First-principles data

DFT-r2SCAN gives a neutral vacancy on the Cs sublattice (VCs) (12-fold site) in dicesium carbonate (Cs₂CO₃) [P2₁/c] (supercell of 24 atoms) (remark: doubtful) a net spin magnetization integrated over the cell of 1 μB. r2SCAN+D3(BJ) gives a neutral vacancy on the C sublattice (VC) (site 4 of 8) in TiSi₇C₈ [Cm] (32-atom host supercell, chemical potentials taken from the elemental phases) a formation enthalpy of 4.5 eV. AM05 gives Fe at the Ni position (FeNi) in CuAl2-type NiTa₂ [I4/mcm] (site fraction 1/8) a density of states within about 0.4 eV of the Fermi energy of 0.941 states/eV per atom. DFT-r2SCAN gives Sr substituting for K in KRhSe2 [R-3m] (1 in 7) a unit cell dimension a of 3.889 Å, a c lattice constant of 20.80 Å, an average bond length at the dopant site (6 nearest neighbors) of 3.152 Å and a volume change per atom of -0.782 %.